Simulation summary

Formula	Space group	Case	Theory	Remark	Result
IrWO5	Amm2	neutral O vacancy (next to 1 Ir and 1 W), 28-atom cell, from the pure elements	HSE06 hybrid DFT	doubtful: it includes the strain energy of another functional's geometry	E_form 3.34 eV
Ir1 Ni1 Sr1 Zn1	R3m	neutral Ni self-interstitial, calculated in a cell of 32 atoms	HSE06 hybrid DFT	-	density of states N(E) averaged over approximately EF ± 0.4 eV 0.390 states/eV per atom
Ge3 Si2 Sn2	P1	-	DFT (PBEsol)	-	lattice parameter along the a axis 4.144 Å; cell length b 4.146 Å; cell length c 23.78 Å
Al1 O3 Y1	Pnma	-	HSE06 hybrid DFT	-	calculated band gap Eg 7.46 eV